Simulation summary

C2TaV (R-3m, no. 166), substitutional Ti on the Ta site, substituted fraction x = 1/7
functional: AM05
remark: doubtful: it includes the strain energy of another functional's geometry
energy of substitution: -0.8 eV

barite-type BaO4Se(100) surface, 4.6 Å thick film
functional: GGA-PBE
average nearest-neighbour interatomic distance: 1.848 Å
height difference between the highest and lowest nuclei in the film: 4.146 Å
closest atom–atom distance: 1.655 Å

bcc Fe(110) surface, 9.8 Å thick film
functional: GGA-PBEsol
magnetization M: 2.3 Bohr magnetons per atom

tellurantimony (Sb2Te3), isolated sheet, 2-layer slab
functional: r2SCAN+D3(BJ)
cleavage energy Ecl: 0.3 J/m²

AgScSn (P31m, no. 157), substitutional Al on the Sn site (next to 6 Ag and 3 Sc), substituted fraction x = 1/9
functional: r²SCAN
energy of substitution: 0.1 eV

Ge3N4 (I-43d), neutral F interstitial, 28-atom cell
functional: GGA-PBE
net spin magnetisation per cell: 1 μ_B
maximum site-projected spin moment: 0.092 μ_B

TaNbC2 (R-3m)
functional: DFT-LDA
volume: 11 Å³/atom

NbWMo (P3m1), (11-20) surface, 6.7 Å film
functional: SevenNet-l3i5 (machine-learned potential)
surface energy σ: 2.5 J/m²

AsW(110) surface (I41md, no. 109), 3.5 Å thick film
functional: GGA-PBEsol
E_vac − EF: 4.6 eV

cubic Si2Sr, substitutional As on the Si site, substituted fraction x = 1/16
functional: GGA-PBEsol
energy of substitution: -0.1 eV

Cd2SSe (P3m1, no. 156)
functional: GGA-PBE
formation energy from the elements: -0.6 eV atom⁻¹

chalcopyrite CdSiAs2 (I-42d)
functional: DFT-LDA
volume: 23 Å³/atom

IrPtRh2Ni2Al6 (I4mm)
functional: MACE-MPA-0 (machine-learned potential)
Hill-averaged shear modulus GH: 72.92 GPa
Young's modulus (Voigt–Reuss–Hill average): 194.6 GPa
highest Γ-point phonon frequency of the simulation cell: 350.2 cm⁻¹
IrRhNiAl3–PtRhNiAl3 mixing energy (P4mm endmembers as reference): 6.725 meV/atom

AsLi3(111) surface (Pm-3m, no. 221), 4.5 Å thick film
functional: RPBE
remark: doubtful: the gap is so narrow that the bands may be crossed or inverted
theoretical energy band gap: 0.0 eV

LaRbSi4 (C2221, no. 20)
functional: PET-OMat-S (machine-learned potential)
incompressibility: 55 GPa

Cu2Sc (I4/mmm, no. 139), substitutional Pt on the Cu site, substituted fraction x = 1/18
functional: PET-OMAD-S (machine-learned potential)
energy of substitution: -1.6 eV

diamond cubic Si (Fd-3m)
functional: GGA-PBEsol
lattice parameter a: 5.436 Å
theoretical density: 2.323 g/cm³
average nearest-neighbour interatomic distance: 2.354 Å
shortest distance between non-H atoms: 2.354 Å
observed: a = 5.431 Å (face-centred cubic), density 2.33 g/cm³ (diamond type)

MnFeTe2 (P-3m1), (11-20) surface, 6.2 Å film
functional: PET-OMat-S (machine-learned potential)
surface energy σ: 0.5 J/m²

BiCaFZn (P4/nmm, no. 129), neutral Bi self-interstitial, calculated in a cell of 32 atoms
functional: r²SCAN
maximum atomic displacement in the host lattice: 1.429 Å

AuCo3(111) surface (Pm-3m, no. 221), 4.2 Å thick film
functional: GGA-PBEsol
average nearest-neighbour interatomic distance: 2.413 Å
height difference between the highest and lowest nuclei in the film: 2.349 Å
closest atom–atom distance: 2.355 Å

Ga2In2SSe3 (Cm, no. 8), isolated sheet, 1-layer slab
functional: PBE+D3(BJ)
formation energy from the elements: -0.5 eV atom⁻¹

CdHgSSe (Pmm2, no. 25), neutral Se-on-Hg antisite defect, 32-atom simulation cell, with respect to the elemental phases
functional: WC
remark: doubtful: it includes the strain energy of another functional's geometry
formation enthalpy: 1.8 eV

CdO4SiZn (I212121, no. 24), neutral Si self-interstitial, 28-atom simulation cell, with respect to the elemental phases
functional: PET-OMat-S (machine-learned potential)
formation enthalpy: 2.8 eV

graphite (C) (P63/mmc, no. 194), isolated sheet, 1-layer slab
functional: r2SCAN+rVV10
lowest optical phonon frequency at Γ (imaginary shown as negative): 885.7 cm⁻¹